formula, space group, case, functional, result
InGaAsSb, R3m, "phosphorus substitutional on arsenic, ε_biaxial = +1.5%, strain plane (0001) in the ordered-cell basis, doping level 1/7", PBEsol, average DOS within approximately ±0.4 eV of the Fermi level 0.117 states/eV per atom
GaAl3N2As2, R3m, "sulfur substitutional on nitrogen (next to 3 Al and 1 Ga), 1 in every 8 substituted", SCAN, average DOS within approximately ±0.4 eV of the Fermi level 0.108 states/eV per atom
Ga2Al2N3Sb, Pm, "neutral antisite antimony on the gallium sublattice (next to 1 N), supercell size: 32 atoms", PBEsol, average DOS within approximately ±0.4 eV of the Fermi level 0.112 states/eV per atom
TaWN2, P3m1, "molybdenum substitutional on tungsten, 25% Mo-doped", PBEsol, average DOS within approximately ±0.4 eV of the Fermi level 0.604 states/eV per atom
SnCdSe2, P4/mmm, -, LDA, average DOS within approximately ±0.4 eV of the Fermi level 0.199 states/eV per atom
NbMoGe2Si2, P1, -, revTPSS, average DOS within approximately ±0.4 eV of the Fermi level 0.299 states/eV per atom
ScTa2NbRe2, Cm, -, PBE, average DOS within approximately ±0.4 eV of the Fermi level 0.507 states/eV per atom; mixing energy relative to ScNb3Re2 and ScTa3Re2 in the Cm structure 7.040 meV/atom
NbSSe, P-3m1, -, GFN1-xTB (tight binding), average DOS within approximately ±0.4 eV of the Fermi level 1.022 states/eV per atom